Calculated properties

Q: What does r²SCAN give for rhombohedral lanthanum scandium indium oxide (LaScIn₂O₆) (R3̄, no. 148) (+0.8% uniaxial strain along [11-20])?
A: The ε(0) is 15.

Task: estimate the GGA-PBEsol result for hexagonal Nb-Au-Al compound NbAuAl (P6̄m2, no. 187).
Answer: electron-phonon resistivity at 300 K 50 uOhm cm

Task: estimate the GGA-PBEsol result for TaVPt6 (Cmmm).
Answer: magnetic moment per atom 0.1 Bohr magnetons per atom

Task: estimate the rVV10 result for monoclinic Sn₃Ge₃Se₂Te₄ (Cm, no. 8) (remark: doubtful: the cell's symmetry or starting geometry may have kept it from a lower structure).
Answer: min. optical phonon freq. at Γ (imag. as negative) 41.78 1/cm